DFT results

| Formula | Space group | Method | Remark | Volume [A^3/atom] |
|---|---|---|---|---|
| Fe3Co4Ni3 | P3m1 | PBEsol | doubtful | 10.2 |